Simulation summary

[r2SCAN] Ba2LuBiO6 (space group C2/m), Vac_{Ba}× defect, cell size N_atoms = 30: total magnetic moment per cell = 2 Bohr magnetons, max. atomic spin moment m_s = 0.194 Bohr magnetons
[r2SCAN] Sc2V2GeSi (space group P4mm), Va_{Sc}× defect (9-fold site), cell size N_atoms = 24 (remark: doubtful): total magnetic moment per cell = 1.369 Bohr magnetons
[r2SCAN] Cs3RbBr4 (space group I4/mmm), neutral Br interstitial, 32-atom cell: total magnetic moment per cell = 1 Bohr magnetons, max. atomic spin moment m_s = 0.469 Bohr magnetons
[PBEsol] Ca2NiTe4O10Cl2 (space group P-1), Sb substituting for Te (4-fold site), 1 in 8 (remark: doubtful: the cell isn't fully relaxed): total magnetic moment per cell = 3 Bohr magnetons, max. atomic spin moment m_s = 1.412 Bohr magnetons
[PBEsol+U] sphalerite (ZnS), Co_{Zn} defect, Co doping level: 25%: total magnetic moment per cell = 3 Bohr magnetons, max. atomic spin moment m_s = 2.499 Bohr magnetons
[DD-r2SCANH] Mg3VO4 (space group Pm-3m), Va_{V}× defect, cell size N_atoms = 32: total magnetic moment per cell = 1.002 Bohr magnetons
[GAM] pyrochlore Sc2Mn2O7, Re_{Mn} defect, 1-in-8 replacement: total magnetic moment per cell = 24 Bohr magnetons, max. atomic spin moment m_s = 3.151 Bohr magnetons
[SCAN] CsAgSiAs2 (space group C2/m), Vac_{Ag}× defect, cell size N_atoms = 30 (remark: doubtful): total magnetic moment per cell = 0.913 Bohr magnetons
[PBEsol] ZnAs2 (space group P21/c), Mn substituting for As (site 3 of 4), 1 in 16: total magnetic moment per cell = 4 Bohr magnetons, max. atomic spin moment m_s = 3.478 Bohr magnetons
[PBEsol] HfCoNiGa (space group F-43m), Ge_{Ga} defect, 1-in-8 replacement (remark: doubtful): total magnetic moment per cell = 0.000 Bohr magnetons
[r2SCAN] LiO (space group P42/mnm), Mg substituting for Li, 1 in 16: total magnetic moment per cell = 1 Bohr magnetons, max. atomic spin moment m_s = 0.453 Bohr magnetons
[HSE12s] MoIr2Co (space group Amm2), Vac_{Ir}× defect (site 2 of 3), cell size N_atoms = 32 (remark: doubtful): total magnetic moment per cell = 16.15 Bohr magnetons
[LDA] AlB2P2As (space group P21), Vac_{P}× defect (next to 4 B), cell size N_atoms = 48: total magnetic moment per cell = 0.980 Bohr magnetons, max. atomic spin moment m_s = 0.100 Bohr magnetons
[r2SCAN+D3(BJ)] orthorhombic SiS2, C_{S} defect, 1-in-24 replacement: total magnetic moment per cell = 2 Bohr magnetons, max. atomic spin moment m_s = 1.001 Bohr magnetons
[PBEsol] InAl6N7 (space group Imm2), Mg_{Al} defect (site 2 of 3), Mg doping level: 8.33% (remark: doubtful: the moment doesn't fit the electron count, so bands are partly filled on this k-mesh): total magnetic moment per cell = 0.875 Bohr magnetons, max. atomic spin moment m_s = 0.156 Bohr magnetons
[r2SCAN+D3(BJ)-ATM] Ca2SiS4 (space group Fddd), Na_{Ca} defect, 1-in-8 replacement (remark: doubtful: the moment doesn't fit the electron count, so bands are partly filled on this k-mesh): total magnetic moment per cell = 0.513 Bohr magnetons, max. atomic spin moment m_s = 0.077 Bohr magnetons